First-principles data

Na3LiTh2Se6 in C2/m; r2SCAN+rVV10 shifted to the HSE06 gap; refractive index at 589 nm normal to the ab plane 2.41; index of refraction along b at a wavelength of 589 nm 2.56; index of refraction along a at a wavelength of 589 nm 2.56
monoclinic SnCaO₃ in C2/c, no. 15; r2SCAN shifted to the HSE06 gap; index of refraction along b at a wavelength of 589 nm 1.94; refractive index at 31° from [001] at a wavelength of 589 nm 1.95; principal refractive index at 589 nm (50° from a) 1.96